[LAK + Boltzmann transport with a constant relaxation time] monoclinic BiPbPd2 (Cm, monoclinic), r2SCAN structure, axes c < a < b (remark: the same calculation in r2SCAN missed its lab check on Hall coefficients for a constant mean free path; the mean Hall coefficient's sign depends on the scattering that is assumed): ordinary weak-field Hall coefficient at 295 K (negative if electron-like) (averaged over directions) = -0.755 ×10⁻¹⁰ m³/C
[HSE] h-BN (P63/mmc, hexagonal), pair made of H in an interstitial position and a B monovacancy, at the measured lattice, charge 0, spin 1, about C2v symmetry, nucleus: N with 2 B at 1.40 Å, with the most spin, mean of 2 alike: principal ¹⁴N hyperfine value (smallest in size) = 9.60 MHz, principal ¹⁴N hyperfine value (middle in size) = 11.3 MHz, principal ¹⁴N hyperfine value (largest in size) = 70.7 MHz, core-polarization part of the isotropic ¹⁴N hyperfine coupling = -20.0 MHz
[B2GP-PLYP-D3(BJ)//ωB97X-D3(BJ)] gas-phase dissociative electron attachment e⁻ + Sn(OEt) → Sn + OEt⁻ (remark: not checked against measurements; an atom's spin-orbit lowering may be too small): thermochemical threshold energy at 0 K = 1.60 eV
[transition-state theory on optB88-vdW//r²SCAN+rVV10] a-HfO2 with a surface OH coverage of 6.7 per nm², reaction C4H9S* + H2O → BuSH + OH* at a full inhibitor layer of butanethiol (bound by BuSH + OH* → C4H9S* + H2O; 3.3 per nm²), 1.19 nm² cell, gas at 10 Pa (remark: r2SCAN+rVV10 missed its lab check on layers' densities and losses; an upper limit; from a constrained structure, not a true saddle; one patch of a glass that a learned potential made; with estimated vibrations): Arrhenius activation energy of the reaction from the adsorbed state (250 °C) = 0.81 eV, log10 of the rate constant of the reaction from the adsorbed state in s⁻¹ (250 °C) = 7.1, log10 of the reaction probability per collision (250 °C) = -4.5
[DLPNO-CCSD(T)/CBS//B3LYP-D4 plus ωB97M-V/SMD solvation] process H2O + SiH3(GeH3) → H2 + GeH2(OH)(SiH3) in the aqueous phase, undissociated molecules at 1 mol/L in pure water, no explicit solvent (remark: checked against only a few measurements): Gibbs energy of reaction at 25 °C = 9.8 kJ/mol
[r²SCAN+rVV10] TiN (100), bare, reaction [C4H10O3Si]H* + MoO2Cl2 → [C4H10O3Si]MoOCl2(OH)* at a full inhibitor layer of butyltrihydroxysilane (bound by Si(nBu)(OH)3 → SiC4H11O3* + ½ H2; 5.6 per nm²), less one molecule per cell,, 1.78 nm² cell (remark: not checked against measurements; the top may be a constrained point on the way into the layer): transition-state energy (relative to the separated reactants) = -0.58 eV
[RPBE ΔSCF on r²SCAN+rVV10 geometries] pristine Ru(0001), C atom (bonded to H, 2 C and Ru; one of 5 alike) of intact adsorbed Ru(EtCp)2, coverage 0.99 per nm² (remark: its lab check passed, but had no case like this; at best metastable, as a reacted form is lower; the hole is probably overscreened in this small cell; a charge-transfer final state, so the main line may lie higher): core-level C 1s binding energy (from the Fermi level, calibrated to one measured line) = 285.22 eV
[r²SCAN+rVV10] a-ZrO2, reaction Zr-O + H2O → Zr-OH + H-O of one molecule with one Zr-O bond, at one 2.01 Å bond picked for a low transition state, with the attacked Zr bonded to 7 O, and the leaving O to 2 Zr at an angle of 150° to the bond, in the product (remark: a learned potential made the glass; other bonds change too; the molecule falls apart with next to no barrier; the attacked bond doesn't fully break): distance from the attacked Zr to the leaving O = 2.25 Å, distance from the attacked Zr to the molecule's O = 2.20 Å, distance from the molecule's O to the transferred H = 1.69 Å, distance from the leaving O to the transferred H = 0.99 Å